DFT results

compound & symmetry & system & method & remark & substitution energy [eV] \\
\hline
HfGeO4 & I41/a & Cu substituting for Ge, 1 in 4 & WC & doubtful: it includes the strain energy of another functional's geometry & 5.90 \\
HfSn3S5Se3 & Cm & bromine dopant on a selenium site (site 2 of 3), 1/6 substitution & PET-OMat-S (machine-learned potential) & - & -0.60 \\
VSi2 & P3212 & Pb substituting for V, 1 in 9 & DFT (r2SCAN) & - & 7.39 \\
V5RuSi2 & P-4m2 & Ge substituting for Si, 1 in 8 & DFT (r2SCAN) & - & 0.63 \\